{"formula": "tetragonal ZnNaPS₄", "sg": "I4̄", "xc": "derived from HSE06 and from r2SCAN's bands with HSE06's correction to the gap (with spin-orbit coupling)", "calculated E_g^SOC [eV]": 4.28}
{"formula": "monoclinic AlIBr₂", "sg": "Cm", "case": "temperature: 300, carriers: holes, doping: 19", "xc": "derived from HSE06 and from r2SCAN's bands with HSE06's correction to the gap (with spin-orbit coupling)", "calculated E_g^SOC [eV]": 3.36}
{"formula": "trigonal Tm₂O₂Se", "sg": "P3̄m1", "case": "temperature: 300, carriers: holes, doping: 19", "xc": "derived from HSE06 and from r2SCAN's bands with HSE06's correction to the gap (with spin-orbit coupling)", "remark": "4f levels left out", "calculated E_g^SOC [eV]": 2.91}
{"formula": "Li2HgSnTe4", "sg": "I-42m", "xc": "r2SCAN's bands with HSE06's correction to the gap (with spin-orbit coupling)", "calculated E_g^SOC [eV]": 1.02}
{"formula": "tetragonal BeZnI₄", "sg": "I4̄", "case": "temperature: 300, bands: hse06, carriers: holes, doping: 19", "xc": "derived from HSE06 and from r2SCAN's bands fitted to HSE06's (with spin-orbit coupling)", "calculated E_g^SOC [eV]": 3.96}
{"formula": "orthorhombic Ti₅HfBa₆O₁₈", "sg": "Amm2", "xc": "HSE06", "calculated E_g^SOC [eV]": 3.90}
{"formula": "tetragonal AgBI₄", "sg": "I4̄", "case": "temperature: 300, bands: hse06, carriers: holes, doping: 19", "xc": "derived from HSE06 and from r2SCAN's bands fitted to HSE06's (with spin-orbit coupling)", "calculated E_g^SOC [eV]": 3.45}
{"formula": "orthorhombic AgLuSe₂", "sg": "P2₁2₁2₁", "case": "temperature: 300, bands: hse06, carriers: electrons, doping: 19", "xc": "derived from HSE06 and from r2SCAN's bands fitted to HSE06's (with spin-orbit coupling)", "calculated E_g^SOC [eV]": 2.01}
{"formula": "trigonal Mg₂BaSb₂", "sg": "P3̄m1", "case": "temperature: 600, carriers: holes, doping: 19", "xc": "r²SCAN", "calculated E_g^SOC [eV]": 0.99}
{"formula": "rhombohedral CaLi₄SeS₂", "sg": "R3̄m", "case": "temperature: 300, bands: hse06, carriers: holes, doping: 19", "xc": "derived from HSE06 and from r2SCAN's bands fitted to HSE06's (with spin-orbit coupling)", "calculated E_g^SOC [eV]": 3.80}
{"formula": "kesterite Cu2ZnSiS4", "sg": "I-4", "case": "temperature: 300, bands: hse06, carriers: holes, doping: 19", "experimental value": "Cu2ZnSiS4 (β): band gap 3.2 eV (approximate value)", "xc": "derived from HSE06 and from r2SCAN's bands fitted to HSE06's (with spin-orbit coupling)", "calculated E_g^SOC [eV]": 2.97}
{"formula": "Sr3YSbTe3", "sg": "P4/mmm", "case": "gap: HSE06, wavelength: 589, thickness: 500", "xc": "HSE06 (with r2SCAN's spin-orbit coupling added)", "calculated E_g^SOC [eV]": 0.49, "calculated difference between the minimum direct and fundamental band gaps including spin–orbit coupling [eV]": 0.00}